First-principles data

Formula, Symmetry, Theory, Result, experiment
barium lanthanum rhodium oxide (Ba2LaRhO6), "C2/m, #12", r2SCAN, volume 15.6 Å³/atom, -
C15H13N3O2S, "P-1, #2", r2SCAN+rVV10 shifted to the HSE06 gap, computed absorption onset relative to the band gap 0.02 eV; optical absorption edge at 10 μm⁻¹ (direct transitions only) 2.52 eV; absorption coefficient at 589 nm from direct transitions 0.00 per μm; maximum theoretical PV efficiency for a 0.5-micrometer-thick absorber (direct absorption only) 14.0 %, -
VF3, C2/c, r2SCAN+U shifted to the HSE06 gap, refractive index in the long-wavelength limit 1.61; ε_inf 2.60; refractive index n (λ = 589 nm) 1.65; long-wavelength birefringence 0.080; birefringence at a wavelength of 589 nm 0.116; V-number 16, "VF3 (R-3c): refractive index 1.544 (at 589 nm, greatest principal value)"
Sr2CdUS5, Cmc21, r2SCAN+rVV10, formation energy relative to the convex hull 31 meV atom⁻¹; atomisation energy per atom 4.83 eV atom⁻¹; ρ 5.16 g/cc, -